First-principles data

According to PBEsol, the Y-Cu-Pt compound Y<sub>2</sub>CuPt in Fm-3m has a ρ(300 K) of 21 μΩ·cm.

At the vdW-DF-cx level, WTaSi<sub>2</sub>C<sub>4</sub> in P3m1 (remark: doubtful: it includes the strain energy of another functional's geometry) shows a ΔH<sub>f</sub> of 0.1 eV/atom.

At the LDA level, SnSeTe in P63mc shows a ΔH<sub>f</sub> of -0.2 eV/atom.

At the PBEsol level, the Rh-Cu compound Rh<sub>2</sub>Cu<sub>3</sub> in I4/mmm (under 16 GPa pressure) shows a computed energy gap of 0.0 eV.

According to DD-RSH-CAM, lead zirconate in P2<sub>1</sub>/m has a computed direct gap E<sub>g</sub>,dir of 4.656 eV.

According to r2SCAN, BAl<sub>6</sub>P<sub>6</sub>As in R3m has a lowest zone-center optical phonon frequency (negative if imaginary) of 54.12 cm^-1.

At the PBEsol level, RbTlPb<sub>2</sub>Cl<sub>6</sub> (rubidium thallium lead chloride) in R3 (fixed KTlPb<sub>2</sub>Cl<sub>6</sub> cell) shows a lowest zone-center optical phonon frequency (negative if imaginary) of 37.67 cm^-1.

At the OFR2 level, tantalum diarsenide in P6<sub>4</sub>22 shows an electronic DOS in a window of about ±0.2 eV centered on the Fermi energy of 0.540 states/eV per atom.

According to PBEsol, CsRbNaAlH<sub>6</sub> in F-43m has an average ε<sub>∞</sub> of 3.711, a directionally averaged long-wavelength refractive index of 1.926 and an optical birefringence (extraordinary minus ordinary) of 0.000.

According to r2SCAN, RbRhO<sub>2</sub> (rubidium rhodium oxide) in R-3m has a mass per unit volume of 6.742 g/cm3, an average distance from each atom to its closest neighbor of 2.264 Å, a lattice parameter a of 3.243 Å, a cell parameter along the c axis of 17.87 Å and an average distance from the Rb site to its 6 nearest neighbors of 2.767 Å.

According to r2SCAN, Ag2AuCu in P4/mmm has an average volume per atom of 16 Å^3/atom.

According to MACE-MPA-0+D3(BJ) (machine-learned potential), In<sub>4</sub>Al<sub>4</sub>NAs<sub>7</sub> in R3m (under 2 GPa pressure) has a lowest zone-center optical phonon frequency (negative if imaginary) of 22.53 cm^-1.

At the PET-OMAD-S (machine-learned potential) level, Ir<sub>3</sub>Si<sub>2</sub> (iridium silicide) in P-3m1 shows a bulk modulus B of 243 GPa.

At the SCAN level, Bi<sub>3</sub>Sb<sub>2</sub>Te in P-3m1 shows an electronic DOS in a window of about ±0.2 eV centered on the Fermi energy of 0.562 states/eV per atom.

According to PBEsol, Ba<sub>2</sub>CoAgC (barium cobalt silver carbide) in P4/mmm (under 6 GPa pressure) has a lowest zone-center optical phonon frequency (negative if imaginary) of -29.57 cm^-1.

According to PBEsol, CaC2-type barium peroxide has a highest zone-center phonon frequency of the computed cell of 921.8 cm^-1.

At the SCAN+rVV10 level, CaPdO<sub>3</sub> (calcium palladium oxide) in P6<sub>3</sub>22 shows a computed energy gap of 2.1 eV.

According to HSE03, the Mg-Hf-Ti-Ag compound Mg<sub>2</sub>HfTiAg<sub>8</sub> in Immm has an average volume per atom of 18 Å^3/atom.

According to PBE0, LiBiTi2O6 in P4mm has an average volume per atom of 13 Å^3/atom.

According to PET-OMAD-S (machine-learned potential), Si3CGe2 in I-4m2 (-2.4% uniaxial strain along [110]) has a lowest zone-center optical phonon frequency (negative if imaginary) of 90.32 cm^-1.

According to WC, SnSi<sub>3</sub> (tin silicide) in P-4m2 (+3% uniaxial strain parallel to [100]) (remark: doubtful: the gap is so narrow that the bands may be crossed or inverted) has a computed energy gap of 0.1 eV.

At the LDA level, wurtzite cadmium oxide (remark: doubtful: it includes the strain energy of another functional's geometry) shows an energy difference ΔE with respect to the zincblende phase of -11.86 meV atom⁻¹.

At the r2SCAN level, Ta<sub>3</sub>WAs<sub>4</sub> (tantalum tungsten arsenide) in C2 shows a ΔH<sub>f</sub> of -0.4 eV/atom.

According to HSE06, nisbite (nickel diantimonide) (remark: doubtful: it includes the strain energy of another functional's geometry) has a ΔH<sub>f</sub> of -0.3 eV/atom. As measured, it has a formation enthalpy of -74.1 kJ/mol (ε).

According to vdW-DF2, ZrZn2Si in P4/mmm has a computed energy gap of 0.0 eV.

At the WC level, ZrLiSi (zirconium lithium silicide) in P-6m2 shows an electronic DOS in a window of about ±0.2 eV centered on the Fermi energy of 0.657 states/eV per atom and a Fermi velocity averaged over the Fermi surface of 2.622 10⁵ m/s.

According to optB88-vdW, zinc metasilicate in P-1 has a m<sub>h</sub>* (harmonic average over directions) of 2.352 m_e.

At the HISS+SOC level, Ga<sub>6</sub>PN<sub>3</sub>Sb<sub>2</sub> in Cm shows a computed energy gap of 0.0 eV.

According to HISS+SOC, InTaSe4 in P2/c (remark: doubtful) has a computed direct gap E<sub>g</sub>,dir of 0.673 eV.

At the r2SCAN level, CrB-type YCo shows an electronic DOS in a window of about ±0.2 eV centered on the Fermi energy of 0.985 states/eV per atom and a Fermi velocity averaged over the Fermi surface of 1.807 10⁵ m/s.

According to PBEsol, Be<sub>4</sub>SO<sub>3</sub> in Amm2 (-2% biaxial strain parallel to (001)) has an average volume per atom of 9 Å^3/atom.

At the rev-vdW-DF2 level, Zr<sub>2</sub>TiS<sub>3</sub>H<sub>3</sub>I<sub>3</sub> in Cm shows an effective mass of electrons of 1.20 m_e.